BiIn (#225)
functional: r2SCAN
remark: without LO-TO splitting
top optical phonon: 90 cm-1

LiSb3O4F2 (#38)
functional: r2SCAN+D4
remark: without LO-TO splitting
top optical phonon: 665 cm-1

Al2Ag3Co2 (#12)
functional: MACE-MPA-0 (machine-learned potential)
remark: without LO-TO splitting
top optical phonon: 321 cm-1

NbPbSrNaO6 (#216)
functional: BEEF-vdW
remark: without LO-TO splitting
top optical phonon: 797 cm-1

GeC (#194), -2.4% [0001] uniaxial strain
functional: rev-vdW-DF2
remark: without LO-TO splitting
top optical phonon: 843 cm-1

Co5Cu2 (Immm)
functional: PET-OMat-S (machine-learned potential)
remark: without LO-TO splitting
top optical phonon: 266 cm-1

Rh5TlAl4 (P4/mmm)
functional: PBEsol
remark: without LO-TO splitting
top optical phonon: 402 cm-1

Ta4V5 (I4/mmm)
functional: PET-OMAD-S (machine-learned potential)
remark: without LO-TO splitting
top optical phonon: 251 cm-1

Bi2S2ICl (#156)
functional: PET-MAD-S 1.6+D3(BJ) (machine-learned potential)
remark: without LO-TO splitting
top optical phonon: 264 cm-1

CuMn4Te8 (#216)
functional: PBEsol
remark: without LO-TO splitting
top optical phonon: 244 cm-1

InRu2Y3 (#123)
functional: HSE06
remark: without LO-TO splitting
top optical phonon: 220 cm-1

V2RhNi (P4/mmm)
functional: HSE06
remark: without LO-TO splitting
top optical phonon: 291 cm-1

NiPd2Cu2Co3 (#115)
functional: MACE-MPA-0 (machine-learned potential)
remark: without LO-TO splitting
top optical phonon: 221 cm-1

AlIn4N4Sb (#44)
functional: SevenNet-l3i5 (machine-learned potential)
remark: without LO-TO splitting
top optical phonon: 573 cm-1

CuCoBa2N (#123)
functional: PET-OMat-S (machine-learned potential)
remark: without LO-TO splitting
top optical phonon: 744 cm-1

MgCa3O (#221)
functional: HSE06
remark: without LO-TO splitting
top optical phonon: 261 cm-1